First-principles data

compound	space group	system	method	result	observed
orthorhombic Cs2SeS	Imm2	-	TASK	calculated excess of the least direct gap over the band gap in TASK 0.20 eV	-
Ba3CdCr4(PO4)8	P1	-	r2SCAN+U	volume 13.0 Å³/atom	-
tetragonal Al5Hf2Ge	P4/mmm	-	r2SCAN	volume 16.9 Å³/atom	-
tetragonal Nb2Ba3O7	I4/mmm	-	r2SCAN	elongation of the equilibrium shape 1; flatness of the equilibrium shape 2.04; share of the equilibrium shape on its main form of face 50 %; mean surface energy of the equilibrium shape 0.84 J/m²; formation energy of a 5 nm particle -2.953 eV per atom; sphericity of the equilibrium shape 0.83	-
MgZn15Ta8N24	P1	-	r2SCANh	magnetic moment 0.00 μB/atom	-
HgPb3	P4/mmm	-	r2SCAN+rVV10	bulk modulus 49 GPa	-
ilmenite BiNaO3	-	-	r2SCAN+rVV10	density 6.62 g/cm³; energy above competing phases -10 meV/atom; cohesive energy 3.75 eV/atom	density 6.5 g/cm³ (given as relative density)
cubic Ni21Ca2B6	Fm-3m	-	r2SCAN	volume 10.2 Å³/atom	-
orthorhombic MoNb2Ti(0 1 0)	Immm	-	RPBE	adsorption energy of O by RPBE -2.63 eV	-
orthorhombic InBiBa2Se5	Cmc2_1	-	r2SCAN+rVV10	density 6.04 g/cm³; energy above competing phases -24 meV/atom; cohesive energy 4.03 eV/atom	density 6.049 g/cm³ (single crystal, 293 K, X-ray density, single-crystal X-ray diffraction)
MnZn15Ge16P32	I-4	-	r2SCAN	calculated band gap 1.12 eV	-
triclinic AgP15	P-1	scheme: MBD-FI, parts: layers	HSE06+TS (on r2SCAN+rVV10's structures)	exfoliation energy in HSE06+TS 25.7 meV/Å²	-